formula, case, method, remark, result
elementary step Ir(CH2CHCH2)(CO)3* → Ir(CH2CHCH)(CO)3* + H* on NH-covered Ir(111) with 5.6 preadsorbed NH per nm², cell cross-section 1.61 nm^2, harmonic transition-state theory on optB88-vdW//rev-vdW-DF2, "the same calculation in rev-vdW-DF2 missed its lab check on clean surfaces' barriers; the layer has a lower arrangement that the search missed; the barrier may be far too high, as the path may not begin at the reactant's lowest pose; the layer rearranges into a higher form than its reference, and a lower one may exist; the search may have missed a lower arrangement of the layer; may be too fast, as any rise to the separated fragments isn't counted", "common logarithm of the reaction probability per surface collision from the gas phase at 300 °C, layer blocking not included 0.0"
neutral loss of H2O on electron ionization of gaseous Co(CO)2(NO)(OH2) (products: Co(CO)2(NO)⁺ + H2O + 2 e⁻), -, CCSD(T)//ωB97X-D3(BJ), not checked against measurements; some of this molecule's thresholds have a large triples correction, thermochemical threshold E_th(0 K) 8.30 eV